Simulation summary

Compound  Space group  Method  Theoretical band gap [eV]
Co4RuWSi4  Cmmm  HSE06  0.0